Calculated properties

With HSE06, we obtain for CsNaCuP in P21/m a theoretical largest gap near EF of 1.373 eV and a theoretical energy gap between occupied and unoccupied states of 1.373 eV.